Simulation summary

SiSe (Pnma) by r²SCAN+D4 => theoretical density 4.05 g cm⁻³, ΔE vs. competing phases 398 meV/atom
wurtzite cadmium(II) sulfide, temperature: 300, mass of: S, mass: 2.0 by Boltzmann equation in r²SCAN, with S's mass set to 2 => average lattice thermal conductivity at 300 K (BTE, r2SCAN) with the atomic mass of one element changed 15.87 W/mK, lattice thermal conductivity along the most conductive direction at 300 K (BTE, r2SCAN, atomic mass of one element changed) 18.28 W/mK, lattice thermal conductivity along the least conductive direction at 300 K (BTE, r2SCAN, one element's atomic mass modified) 14.66 W/mK, κ<sub>L</sub>,max/κ<sub>L</sub>,min at 300 K (r²SCAN, BTE, mass of one element modified) 1.25, direction-averaged κ<sub>L</sub> at 300 K without isotope scattering (r2SCAN phonon BTE, modified atomic mass for one element) 16.79 W/mK, average frequency-normalised phonon broadening at 300 K from Boltzmann transport in r2SCAN with a modified mass for one element 1.44 %
tetragonal AlGa<sub>4</sub>Ir(001) slab (I4/mcm, #140) by r²SCAN => surface energy 0.96 J/m2
hexagonal Pt<sub>2</sub>NaSe<sub>3</sub> (P6<sub>3</sub>mc, #186) by strained cells' levels (r²SCAN, without spin-orbit coupling) => electron DP constant 0.8 eV